First-principles data

AlGa3N4 [Amm2] / HSE06 / average bond length from Al to its 4 closest atoms: 1.897 Å
Al1 Cs1 S1 Se1 [Ama2, No. 40], under uniaxial strain of -0.5% in the [001] direction / MACE-MPA-0 (machine-learned potential) / energy difference ΔE with respect to the unstrained lattice: 0.030 meV atom⁻¹ / uniaxial stress σ (positive in tension): -0.050 GPa
La2 O3 Y1 [P3̄m1, No. 164], biaxially strained by +2.4% in the (0001) plane / HSE06 / minimum optical phonon frequency ω_min at the Γ point (imaginary modes negative): 107.6 cm-1
Zr2AlC MAX phase [P63/mmc] / r2SCAN+SOC / near-Fermi-level density of states (DOS, window half-width ≈ 0.2 eV): 0.304 states/eV per atom
Mg1 Y2 [P4/mmm, No. 123] / HSE06 / near-Fermi-level density of states (DOS, window half-width ≈ 0.4 eV): 1.028 states/eV per atom
In3Ga2AsSb4 [R3m] / PET-OMAD-S (machine-learned potential) (remark: without LO-TO splitting) / maximum zone-center phonon frequency (no LO-TO splitting): 236 cm-1
CdGaAsO [R3m] / r²SCAN / near-Fermi-level density of states (DOS, window half-width ≈ 0.2 eV): 0.075 states/eV per atom
WTiSe3Te [P3m1], -4.5% biaxial strain in the (0001) plane / rVV10 / lattice strain Δd/d_0 of the (0001) planes: 3.065 %
Cs1 K1 Mg4 Rb2 Sb4 [I4mm, No. 107] / r²SCAN / static dielectric constant κ: 11.1
Ga2 Ni4 Sc1 Y1 [P6̄m2, No. 187] / HSE06 / calculated bandgap energy: 0.00 eV
Au2 Cu2 Sb1 Sn1 [R3m, No. 160] / HSE06 / calculated bandgap energy: 0.00 eV
Al4 As1 P2 Sb1 [R3m, No. 160], at p = 2 GPa / r²SCAN (remark: without LO-TO splitting) / maximum zone-center phonon frequency (no LO-TO splitting): 450 cm-1